Calculated properties

SevenNet-0+D3(BJ) (machine-learned potential) predicts that BO2N (Pmm2) has a ΔHf of -0.8 eV per atom.

PBE+D3(BJ) gives LaTe3 (Cmcm) a ΔHf of -1.1 eV per atom.

r²SCAN gives Ti3SnO8 (R-3) (remark: doubtful: it includes the strain energy of another functional's geometry) a ΔHf of -2.8 eV per atom.

PBE gives Mg2SiGeN4 (Pc, No. 7) a ΔHf of -0.8 eV per atom.

PET-OMAD-S (machine-learned potential) gives Zn6Te3S2Se (P-4m2, No. 115) a ΔHf of -0.5 eV per atom.

SevenNet-0+D3(BJ) (machine-learned potential) gives CaHfO2F2 (R3m, No. 160) a ΔHf of -3.7 eV per atom.

PBE predicts that TiGe2O6 (C2, No. 5) has a ΔHf of -2.1 eV per atom.

SCAN gives Sr3CaSi8 (C222, No. 21) (remark: doubtful: it includes the strain energy of another functional's geometry) a ΔHf of -0.4 eV per atom.

PBEsol gives AlIn3P2AsSb (Cm, No. 8) a ΔHf of -0.2 eV per atom.

LDA gives TaWO4 (Cmmm, No. 65) (remark: doubtful: it includes the strain energy of another functional's geometry) a ΔHf of -2.6 eV per atom.

SevenNet-0+D3(BJ) (machine-learned potential) predicts that Sr2BiNbO6 (I4/m) has a ΔHf of -2.5 eV per atom.

PBEsol predicts that CoCuAl2 (P4/mmm, No. 123) (remark: doubtful: it includes the strain energy of another functional's geometry) has a ΔHf of -0.4 eV per atom.